First-principles data

| Crystal | Symmetry | System | Functional | Remark | Result |
|---|---|---|---|---|---|
| Zr5Ta | P-62m | - | r2SCAN | - | wavenumber of the lowest-lying optical phonon at the Brillouin zone centre (negative if imaginary) 64.46 cm^-1 |
| Li3CeBi2 | P-3m1 | (10-10) in-plane biaxial strain of -1.5% | r2SCAN+SOC | - | maximum atom-resolved spin moment 1.009 μB; maximum absolute m_orb over all atomic sites 0.225 μB |
| YScIn2N4 | C2/m | - | MACE-MPA-0 (machine-learned potential) | - | incompressibility 140 GPa |
| ordered Cd0.5Hg0.25Zn0.25Se | Cm | (001) in-plane biaxial strain of -0.8% | r2SCAN | - | wavenumber of the lowest-lying optical phonon at the Brillouin zone centre (negative if imaginary) 21.73 cm^-1 |
| HfTa4NbC6 | P3m1 | - | PET-MAD-S 1.6 (machine-learned potential) | without LO-TO splitting | ω_max(Γ) 651 cm^-1 |
| Hf3N4 | Fd-3m | - | r2SCAN+D3(BJ) | - | highest Gamma-point phonon wavenumber of the calculated cell 825.7 cm^-1 |
| CaBi2HfO6 | R3 | - | GW (G0W0@r2SCAN) | - | calculated minimum direct energy gap 4.605 eV |
| AlB2N3 | Cmc21 | - | r2SCAN | - | wavenumber of the lowest-lying optical phonon at the Brillouin zone centre (negative if imaginary) 224.4 cm^-1; Tr(κL)/3 at 300 K 118.4 W/mK; lattice thermal conductivity (κxx + κyy + κzz)/3 at 300 K with one isotope per element 124.6 W/mK |
| Ru4PtAl5 | P4/mmm | - | r2SCAN-L | - | formation energy per atom -0.77 eV atom⁻¹ |
| GeSi2 | Imma | - | Tersoff (force field) | - | volume per atom 20.8 Å^3/atom |
| CrIr | Pmma | - | LDA | - | DOS near EF (about ±0.2 eV) 0.877 states/eV per atom; average Fermi velocity 3.856 10⁵ m/s |
| In2Al2NP3 | Amm2 | (001) in-plane biaxial strain of -3% | PBEsol | - | volume per atom 19.3 Å^3/atom |